Calculated properties

## Ba3Li2ZnCd3Ga6 (C2)
DFT-r2SCAN results
mass density: 5.702 g/cm³
mean nearest-neighbor separation: 2.859 Å
a-axis length: 6.479 Å
b-axis length: 11.43 Å
c-axis length: 10.24 Å
interaxial angle β in the conventional cell: 106.7 °

## BaSrInGaO5 (Cm)
DFT-PBEsol results
effective mass of electrons: 0.28 m_e

## SrBi2O6 (P-31m), neutral Sr antisite on the Bi site, cell size N_atoms = 27
DFT-r2SCAN results
average outward movement of the atoms coordinating the defect site: 0.248 Å
greatest distance moved by any host atom: 0.257 Å

## La8Ir3PdAu4 (R-3m), neutral Pd antisite on the Au site (site 1 of 2), 32-atom supercell, referenced to the pure elements
vdW-DF-C09 results
remark: doubtful: it includes the strain energy of another functional's geometry
E_f: 0.07 eV

## AsP (P2/m), 2D form, number of layers: 2
rVV10 results
mean nearest-neighbor separation: 2.339 Å
thickness between the outermost atoms: 6.081 Å
mean interlayer distance: 4.620 Å

## RaAg2SnS4 (I222)
PET-MAD-S 1.6 (machine-learned potential) results
G_Hill: 12.99 GPa
VRH Young's modulus: 34.60 GPa
Hill-averaged Poisson ratio: 0.332
polycrystalline longitudinal sound velocity: 3.105 km s⁻¹
polycrystalline transverse sound velocity: 1.558 km s⁻¹
Debye characteristic temperature from elastic data: 174.1 K

## ZrRu2SiGe (I4mm)
MS-PBEl results
cell volume per atom: 16.0 Å3/atom

## SnGe4O9 (C2), neutral interstitial Cu, 28-atom supercell, referenced to the pure elements
DFT-HSE06 results
remark: doubtful: it includes the strain energy of another functional's geometry
E_f: 1.89 eV

## IrZnGa (P-62m), (10-10) slab, 20.5-Å-thick slab
r2SCAN+SOC results
workfunction: 4.65 eV

## In3GaAl2N6 (C2), Zn substituting for Al, 1/8 substitution
DFT-r2SCAN results
a-axis length: 10.44 Å
b-axis length: 4.701 Å
c-axis length: 6.687 Å
mean distance between the dopant and its 4 nearest neighbours: 2.036 Å
per-atom volume change ΔV/V0: 0.650 %

## Ta4N5 (I4/m), Y substituting for Ta, 1/16 substitution
DFT-HSE06 results
remark: doubtful: it includes the strain energy of another functional's geometry
energy of substitution: -0.27 eV

## Zr2Se (P63/mmc), Te substituting for Se, 1/8 substitution
DFT-r2SCAN results
energy of substitution: 1.44 eV

## Ti4In2C (I41/amd)
PET-OMat-S (machine-learned potential) results
formation energy from the elements: -0.45 eV/atom

## Zr3GaN2 (P63/mmc)
DFT-r2SCAN results
a-axis length: 3.239 Å
c-axis length: 19.43 Å

## Ti4CoNi3 (Amm2)
r2SCAN+rVV10 results
D(E) averaged from about 0.4 eV below to about 0.4 eV above EF: 0.801 states/eV per atom

## IrNi3Ge2 (Pmc21), neutral vacant Ge site (next to 4 Ir and 5 Ni), 24-atom supercell, referenced to the pure elements
DFT-r2SCAN results
E_f: 2.36 eV

## Pt2AuCuPd4 (I4/mmm)
PET-OMAD-S (machine-learned potential) results
Debye characteristic temperature from elastic data: 258.8 K

## Sc3CoGa3Ge2 (P31m), Al substituting for Ge, 1/6 substitution
DFT-r2SCAN results
energy of substitution: 0.70 eV

## AgCd2GaSe4 (I-42m), (100) slab, 6.0-Å-thick slab
DFT-r2SCAN results
electron affinity (EA): 4.38 eV

## ScPdNi4 (F-43m)
DFT (LDA) results
remark: doubtful: it includes the strain energy of another functional's geometry
formation energy from the elements: -0.40 eV/atom

## Zr4AuAg (P4/mmm)
EAM (force field) results
remark: doubtful: it relaxed to a cell whose proportions differ from the given one's by over 8%
cell volume per atom: 21.8 Å3/atom

## Ba2PtPd3Ga4 (C222), Li substituting for Ga (site 2 of 3), 1 in 12
DFT-HSE06 results
energy of substitution: 0.32 eV

## In3Al2P5 (Cm)
PET-MAD-S 1.6 (machine-learned potential) results
G_Hill: 36.09 GPa
VRH Young's modulus: 92.35 GPa
Hill-averaged Poisson ratio: 0.280
empirical Vickers hardness estimate: 5.449 GPa
polycrystalline longitudinal sound velocity: 5.488 km s⁻¹
polycrystalline transverse sound velocity: 3.036 km s⁻¹

## AgCu2PS4 (Pmn21)
r2SCAN+D3(BJ) results
remark: doubtful: it includes the strain energy of another functional's geometry
formation energy from the elements: -0.37 eV/atom

## Ba2BiInSe5 (Cmc21)
DFT-HSE06 results
calculated largest eigenvalue gap in the neighborhood of the Fermi level: 1.811 eV
calculated highest occupied to lowest unoccupied eigenvalue gap: 1.811 eV
measured: band gap 1.4 eV

## SnO2 (tin dioxide) (Pnma)
DFT-HSE06 results
calculated Eg^dir: 3.280 eV
measured: SnO2 (rutile, P42/mnm): band gap 3.7 eV

## Ti10Ga3As3 (P-62m), Hf substituting for Ti (next to 2 As, 3 Ga and 10 Ti), 1/20 substitution
HSE12 results
D(E) averaged from about 0.4 eV below to about 0.4 eV above EF: 0.376 states/eV per atom

## 6R-TaS2 (R3m), C substituting for S (site 3 of 4), 1 in 16
PET-OMAD-S (machine-learned potential) results
remark: doubtful: it includes the strain energy of another functional's geometry
energy of substitution: 3.33 eV

## Sr2RhPtN (P4/mmm)
vdW-DF3-opt1 results
D(E) averaged from about 0.4 eV below to about 0.4 eV above EF: 0.412 states/eV per atom

## Pd6ZnBi (P4/mmm), Pb substituting for Bi, 1/4 substitution
optB88-vdW results
D(E) averaged from about 0.4 eV below to about 0.4 eV above EF: 0.711 states/eV per atom

## Mg6RhAg (I4/mmm), (100) surface, 6.8 Å film
rev-vdW-DF2 results
remark: doubtful: it includes the strain energy of another functional's geometry
E_surf: 0.94 J/m²

## MgZnO2 (P-4m2), (100) slab, 8.1-Å-thick slab
SevenNet-l3i5+D3(BJ) (machine-learned potential) results
E_surf: 1.41 J/m²